compound  space group  theory  result
Cs2MoO2S2  C2/c  r2SCAN+rVV10  conduction-band effective mass 1.70 m_0
ZrTiSn  I4/mmm  DFT-r2SCAN  Zr 4d orbital occupancy per atom 3.1; E$_F$-referenced center of mass of the occupied Zr 4d partial DOS -1.57 eV; Ti 3d orbital occupancy per atom 2.9; E$_F$-referenced center of mass of the occupied Ti 3d partial DOS -1.36 eV; Sn 5s orbital occupancy per atom 1.3; E$_F$-referenced center of mass of the occupied Sn 5s partial DOS -7.97 eV
AuSn$_3$Te$_4$  R3m  r2SCAN+rVV10  V/N 31.0 Å^3/atom
Sr$_3$La$_3$MgTe$_8$  R-3m  r2SCAN+rVV10  worst-axis resistivity scaling figure of merit ρ$_0$ × λ 54.9 ×10⁻¹⁶ Ω m²
SrRhSn  P4/nmm  DFT-r2SCAN  B$_0$ 52 GPa
Ni$_2$PtZn  I-4m2  DFT-r2SCAN  absorptive part ε$_2$ of the interband dielectric function averaged from 800 to 2500 nm 39
Ba$_4$La$_2$Ti$_3$Nb$_2$O$_{18}$  R-3m  DFT-r2SCAN  calculated density 6.22 g cm⁻³
Na$_2$BaOTe  P4/mmm  DFT-HSE06  calculated band gap 2.51 eV
La$_5$InSn$_2$  I4/mcm  DFT-r2SCAN  E$_{form}$ -0.71 eV per atom
V$_5$MoFe$_4$  P4/mmm  DFT-r2SCAN  E$_{form}$ -0.06 eV per atom
Ti$_4$AuPN$_2$  P-6m2  DFT-r2SCAN  nearest-neighbour Ti–N distance 2.08 Å; nearest-neighbour Ti–P distance 2.47 Å; nearest-neighbour Ti–Au distance 2.84 Å
Sn$_2$Cl$_3$F  C2/m  DFT-HSE06  calculated band gap 3.26 eV